{"compound": "shorted metal-ferroelectric-metal structure of Pca2_1 Hf0.5Zr0.5O2(001) with Ti-terminated TiN(111) as top and bottom electrodes", "system": "ordered-alloy film of 8 cation layers, rocksalt TiN strained to the film lattice, monodomain with sharp interfaces, P relative to cubic fluorite, 1/2 O added per outermost cation at the top interface, P directed toward the top electrode", "method": "r2SCAN+rVV10", "remark": "not checked against measurements; electrons in the film probably pin an interface's barrier; the reference film became distorted at an interface", "ΔΦ_Bn (top interface, vs. stoichiometric interface) [eV]": 0.09}